Computed values

With HSE06 with spin–orbit coupling, we obtain for monoclinic PtSnSe4 (C2/m, No. 12) an electrical conductivity per relaxation time σ/τ of the undoped material in its most conductive direction at 600 K of 0.00062 ×10¹⁸ per Ω m s, an electrical conductivity per relaxation time σ/τ of the undoped material in its most conductive direction at 900 K of 0.029 ×10¹⁸ per Ω m s, a second-highest principal conductivity over scattering time at 600 K without doping of 0.00032 ×10¹⁸ per Ω m s, a second-highest principal conductivity over scattering time at 900 K without doping of 0.018 ×10¹⁸ per Ω m s, an undoped σ/τ along the least conducting axis at 600 K of 0.00031 ×10¹⁸ per Ω m s and an undoped σ/τ along the least conducting axis at 900 K of 0.014 ×10¹⁸ per Ω m s.
With r²SCAN with spin–orbit coupling, we obtain for YAgCr2O8 (I-4) (remark: The undoped crystal's own electrons and holes change the coefficient by 10 μV/K or more up to 10¹⁸ per cm³ at 900 K, and the second set's often at heavier doping and lower temperature too. Those values hang on the gap, and on giving electrons and holes the same relaxation time. r2SCAN usually makes a gap too narrow. HSE06 gives these bands a gap of 2.37 eV; The holes are so heavy that they may hop rather than move in bands, which the calculation assumes) an intrinsic electrical conductivity divided by the relaxation time at 900 K of 0.0035 ×10¹⁸ per Ω m s.
With r²SCAN with spin–orbit coupling, we obtain for tetragonal AgMg2InTe4 (I-42m, No. 121) an intrinsic electrical conductivity divided by the relaxation time at 900 K of 0.00058 ×10¹⁸ per Ω m s.
Calculations on tetragonal TlAgI2 (I4/mcm, No. 140) with r²SCAN with spin–orbit coupling yield an intrinsic electrical conductivity divided by the relaxation time at 900 K of 0.00070 ×10¹⁸ per Ω m s.